Calculated properties

| crystal | symmetry | case | theory | remark | result |
|---|---|---|---|---|---|
| a-SiO₂ functionalized with OH at 4.1 groups/nm² | - | Cl atom (in Cl3Mo; bonded to Mo; accepting an H bond from O; one of 3 alike) of the adsorbed product of the step O-H* + O-MoCl4* → (O)2MoCl3* + HCl (earlier: MoCl5 binds at O-H and loses Cl as HCl), coverage 0.69 × 10¹⁴ cm⁻² | PBEsol ΔSCF on r2SCAN+rVV10 geometries | its lab check passed, but had no case like this; one small patch, and a learned potential made the glass; the surface is metastable, as it has a lower form; the product may have lower forms | Cl 2p3/2 BE (vs. E_vac of the adsorbate-free surface, one-point calibration to experiment) 204.88 eV |
| the reaction Mo(PhEt)2* → Mo(PhEt)* + PhEt* on Mo(110) precovered with 9.1 O per nm² | - | 1.75 nm² cell, PhEt: ethylbenzene | harmonic transition-state theory on rev-vdW-DF2 | this method missed its lab check on clean surfaces' barriers; the path may rise further; any barrier to entering the layer is left out; only an estimate, as no saddle converged; may be too fast, as any rise to the separated fragments isn't counted | log10(reaction probability per collision from the gas) at 300 °C, site blocking by the layer ignored 0.0 |
| the reactant complex of the gas-phase ligand exchange Co(CH2CHCH2)(CO)3 + Al(C2H5)3 → Co(C2H5)(CO)3 + Al(CH2CHCH2)(C2H5)2 | - | singlet | ωB97X-D3(BJ) | - | entropy with respect to the infinitely separated reactants (298 K, 1 bar) -208.3 J/(mol K); bond length d_Co–Al of the additional bond between the two reacting species 2.86 angstrom; Mayer bond order of the additional Co–Al bond between the two reactants 0.20; Hirshfeld fragment charge (first reactant) 0.28 e |
| an O vacancy holding one H in amorphous SnO2 | - | charge -1, with H bonded to Sn at 1.71 Å, Sn at 2.26 Å, and 2.30 Å from the nearest O | DFT (r2SCAN) | a learned potential made the glass; this method's wavenumbers just missed their lab check | ω_max of H (harmonic) 1881 cm⁻¹; q_Bader(H) -0.39 e |
| alpha-Al2O3 | R-3c | Be on Al's site, charge +1, spin 1, about C1 symmetry, nucleus: Al with 6 O at 1.83 to 1.99 Å, 1.87 Å from the atom with the most spin | PBEsol on HSE06 geometries | - | ²⁷Al quadrupolar coupling constant -2.47 MHz; atomic spin population (Voronoi partitioning) -0.004 electrons |
| [VCl₅(H₂O)] dissolved in water | - | geometry: octahedral, multiplicity: 1 | B3LYP-D4/C-PCM with no outer waters | - | highest harmonic vibrational frequency 3794 cm⁻¹ |
| amorphous Ga-Zn oxide (Ga:Zn = 1:2) | - | O atom (bonded to 1 Ga and 2 Zn; 3.65 Å from the defect) at interstitial H (charge -1; as H on metal; nearest metals Zn at 1.7 Å, Ga at 1.8 Å, Ga at 2.7 Å, Zn at 2.8 Å and Zn at 3.0 Å) | LAK on r2SCAN geometries | such values missed their lab check; a learned potential made the glass; usually not the lowest form at this charge; includes a lasting rearrangement of the glass | nuclear quadrupole coupling constant C_Q of ¹⁷O 4.82 MHz |
| amorphous SiBCN with 8% H (modelled as Si28B24N54C8H10) | - | reaction Si-N + CH3OH → Si-OCH3 + H-N of one molecule with one Si-N bond, at one 1.84 Å bond picked for a low transition state and for a low product, with the attacked Si bonded to 4 N, and the leaving N to 3 Si at angles of 108° and 129° to the bond, in the product | r2SCAN+rVV10 | the glass is a bond-switching model | Bader atomic charge Q of the attacked silicon centre 3.13 e; leaving N Bader charge -2.01 e; atoms-in-molecules (AIM) net charge of the molecule's oxygen -1.41 e; q_Bader(transferred H) 0.48 e |
| amorphous phase of In-Ga-Zn-O with 3:2:1 cation stoichiometry | - | O atom (bonded to 2 In and 2 Ga; 3.27 Å from the defect) at an O vacancy holding one H (charge +1; as H on metal; the missing O was bonded to 1 In, 1 Ga and 1 Zn; nearest metals Ga at 1.7 Å, In at 2.0 Å, Zn at 3.2 Å, Ga at 3.2 Å and In at 3.7 Å) | LAK on r2SCAN geometries | such values missed their lab check; a learned potential made the glass; includes a lasting rearrangement of the glass; the sign means little, as η is near 1 | nuclear quadrupole coupling constant C_Q of ¹⁷O -3.41 MHz |
| cubic scandia | No. 206 | Nᵢ diffusion, path: the lowest for long-range travel, charge +3 | DFT (r2SCAN) | a rival form or path lies close; not checked against measurements | migration volume ΔVm = ∂Em/∂P -2.9 Å^3; strain derivative of the migration barrier for biaxial strain in the (001) plane (tensile positive), minimum over orientations 20 meV/%; strain derivative of the migration barrier for biaxial strain in the (001) plane (tensile positive), maximum over orientations 47 meV/%; lowest (signed) strain coefficient of the migration energy among orientations, under uniaxial tension along [110] -31 meV/%; upper limit over orientations of the slope of hopping barrier versus tensile strain, uniaxial loading along [110] 62 meV/% |
| Ruddlesden-Popper Sr4Ti3O10 with 4 Ba for Sr in 2 formula units | - | lowest arrangement found, stress-free, space group Fmm2, the ideal Ruddlesden-Popper cell's axes a ≤ b, single domain at 0 K and fixed strain | DFT (PBEsol) | the same calculation in r2SCAN+rVV10 missed its lab check; functionals disagree over twofold along one direction; functionals disagree on whether it's polar; the cell is polar, so this may be a frozen ferroelectric's response | average static permittivity ⟨εs⟩ 151; εs along a 203; b-axis static dielectric constant 203; static permittivity parallel to the c axis 46.9 |
| non-crystalline In-Zn oxide of metal composition In:Zn = 1:2 | - | In atom (with a share of the trapped electrons; neighbours O at 2.11, 2.17, 2.20 and 2.20 Å; nearest metal Zn at 3.02 Å; 2.08 Å from the defect) at an O vacancy (charge 0; the missing O was bonded to 2 In and 2 Zn; nearest metals Zn at 1.7 Å, In at 2.1 Å, In at 2.1 Å, Zn at 2.7 Å and Zn at 3.3 Å) | LAK ΔSCF on r2SCAN geometries | not checked against measurements; a learned potential made the glass; it may ionize in a larger cell | In 3d core-level shift (CLS) from the mean In binding energy in the pristine film -0.34 eV |
| MgZnO₂ | No. 26 | Nb_Zn defect, alloy with an ordered atomic arrangement | hybrid DFT (HSE06) | - | PL band width W(300 K) for hole capture by the +2 state 0.77 eV |
| the reaction Rh(PF3)2* → Rh(PF3)* + PF3* on Si-terminated MnP-type RhSi(011) (axes b < a < c) precovered with 12.6 Si per nm² | - | 1.58 nm² cell | harmonic transition-state theory on RPBE//rev-vdW-DF2 | the barrier may be too high, as the path starts above the reactants' lowest state; the search may have missed a lower arrangement of the layer | decadic logarithm of the forward rate coefficient in s⁻¹ at 200 °C 3.0; decadic logarithm of the forward rate coefficient in s⁻¹ at 300 °C 4.8; decadic logarithm of the forward rate coefficient in s⁻¹ at 400 °C 6.0; log10 of the backward rate constant in site⁻¹ s⁻¹ at 300 °C and unit coverages 4.6 |
| wurtzite AlN with Be on 4.17% of the cation sites and Ti on 4.17% of the cation sites | - | stress-free, one quasi-random Al44Be2Ti2N48 cell, uniform polarization reversal through the layered hexagonal structure | HSE06 on r2SCAN+rVV10 geometries | not checked against measurements | ferroelectric switching energy barrier 194.2 meV per formula unit |
| m-hafnia | - | (Sc_Hf–La_Hf) defect complex, charge -1, spin 1/2, about C1 symmetry, nucleus: O with 1 Sc at 2.04 Å, 1 Hf at 2.07 Å, 1 O at 2.11 Å and 1 La at 2.35 Å, with the most spin | PBEsol on HSE06 geometries | this charge is never the stable one | ¹⁷O isotropic hyperfine coupling constant -40.2 MHz; anisotropic part b of the ¹⁷O hyperfine interaction (A∥ = a_iso + 2b) -68.2 MHz; oxygen-17 quadrupole coupling constant (QCC) -6.69 MHz; atomic spin population (Voronoi partitioning) 0.430 electrons |
| w-indium(III) nitride | - | La_In defect, neutral defects, 1 × 10²⁰ cm⁻³, 300 K, RTA | HSE06 (partly with r2SCAN force constants) + T-matrix and Boltzmann transport | the same calculation in r2SCAN missed its lab check | phonon frequency at 50% thermal conductivity accumulation 2.9 THz; phonon mean free path (MFP) at which cumulative κ reaches 50% of the total 180 nm |
| Cl at the (21-31) twin boundary in hcp Ru | - | substituting for Ru 0.9 Å from the boundary plane, one solute atom per 0.93 nm² | DFT (r2SCAN) | this method missed its lab check | ΔE_seg (bulk Ru substitutional reference, negative = exothermic segregation) -1.96 eV |
| wurtzite gallium(III) nitride | No. 186 | (F_N–Al_Ga) defect complex, charge +1, spin 1/2, about Cs symmetry, nucleus: Ga with 4 N at 1.94 to 1.95 Å, 3.13 Å from the atom with the most spin, mean of 2 alike | DD-PBE0 on HSE06 geometries | this charge is never the stable one; the sign means little, as η is near 1 | CQ(⁶⁹Ga) -3.61 MHz |
| non-crystalline In-Ga oxide of metal composition In:Ga = 3:1 | - | O atom (of a hydroxyl; neighbours In at 2.16 Å (which has 5 O), In at 2.36 Å (7 O), In at 2.47 Å (6 O); H at 0.979 Å; 0.98 Å from the defect) at interstitial H (charge +1; as a hydroxyl; nearest metals In at 2.7 Å, In at 2.7 Å, In at 2.8 Å, In at 2.9 Å and In at 3.0 Å), broadened by 1 eV, energy scale aligned to the experimental peak of ZnO | r2SCAN with half a core hole | such values missed their lab check; a learned potential made the glass; includes a lasting rearrangement of the glass | X-ray absorption onset E_onset at the O K edge (0.25 Mb criterion) 533.34 eV; E_centroid (O K-edge XAS, 528–548 eV) 539.66 eV; O K-edge NEXAFS peak position (1st of 4) 535.0 eV; position of the 2nd of 4 oxygen K-edge absorption peaks 538.0 eV; energy of the 3rd of 4 absorption maxima at the oxygen K edge 539.7 eV; 4th peak energy in O K-XANES (of 4 peaks) 546.1 eV |
| Si(110):H with one H per top Si | - | etch step (*Si)(*SiH)SiI2 + I(g) → (*Si)SiI3 + *SiH• (I• breaking the Si-Si chain bond; once the site has reacted with 1 HI), in-plane supercell area: 1.25 nm2 | rev-vdW-DF2//r2SCAN+rVV10 | not checked against measurements; other bonds change too; without the halogen atom's spin-orbit coupling | ΔE_rxn (separated reactants → product) -1.75 eV |
| polar orthorhombic (Pca21) HfO₂ with Y on 6.25% of the cation sites and compensating vacancies on 1.56% of the O sites | - | (111)-oriented film at -1% biaxial strain, single Hf₃₀Y₂O₆₃ special quasirandom structure, lowest unconstrained polarization-switching path found for 32 formula units | HSE06 on r2SCAN+rVV10 geometries | not checked against measurements | ferroelectric switching energy barrier 31.6 meV per formula unit |
| fluorinated bixbyite In2O3(111), with 3.4 F per nm² | - | reaction In(N2H4)* + N2H4(g) → In(N2H4)2* at a top In atom (originally bonded to 3 O and 3 F), 1.78 nm² cell | RPBE//r2SCAN+rVV10 | not checked against measurements; a state may be metastable | reaction energy of the ligand uptake step 1.46 eV |
| SiF₃-CF₃ cluster (modelling a low-k film, as deposited or after a plasma) undergoing Si-C bond cleavage by HF₂⁻ in water | - | associative attack at 1 molar etchant, with 3 more water molecules included explicitly | ωB97M-V/SMD//B3LYP-D4 | this method missed its lab check | electronic energy of formation of the first intermediate (adduct) from the isolated reactants -139.1 kJ mol⁻¹; electronic energy of the second transition state relative to the separated reactants (Si-F forms and 2 H transfers) -128.6 kJ/mol; electronic energy of the second reaction intermediate (adduct) measured from the reactants at infinite separation -181.4 kJ mol⁻¹; electronic energy of transition state 3, in which Si-C breaks and 2 H are transferred, measured from the separated reactants -61.9 kJ mol⁻¹; E_elec(PC) rel. to isolated reactants -283.5 kJ mol⁻¹ |